{"compound": "interstitial H in amorphous In2O3 (in cells of 150 atoms)", "method": "HSE06 (relaxed in HSE06)", "remark": "a learned potential made the glass; probably too shallow; leaves out levels buried in the valence band", "standard deviation over sites of the filled Kohn-Sham level of H (charge -1) [eV]": 0.18}